Simulation summary

* CrRu5Al4 (space group P4/mmm), (110) surface, 6.3 Å film: DFT-PBEsol largest local spin magnetic moment μ$_{spin}$ 0.000 Bohr magnetons, electron spin polarization in an energy window around E$_F$ 20.43 %
* alpha-calcium fluoride, Ca-site W, site fraction 1/8: DFT-HSE06 (remark: doubtful: two programs disagree under PBEsol) largest local spin magnetic moment μ$_{spin}$ 2.376 Bohr magnetons